First-principles data

At the r²SCAN level, S-doped Σ9 (114)[1-10] symmetric tilt grain boundary in bcc W (one solute atom per 0.85 nm²) (remark: this method missed its lab check) shows a segregation energy from a substitutional site in bulk W (negative if bound) (most stable site) of -3.71 eV.